fluorinated m-HfO2(-111), F areal density 18.3 × 10¹⁴ cm⁻², reaction HfH3* + F* → Hf vacancy + HfH3F(g) at a top Hf atom (originally bonded to 6 F; already out on the surface, 6.3 Å from its lattice site), reconstructed surface, 1.31 nm² cell; r2SCAN+rVV10 (remark: not checked against measurements; includes a rearrangement of the surface; the surface has many rebuilt forms, and lower ones may exist; the surface is metastable, as it has a lower form); desorption energy of the etch product: 3.55 eV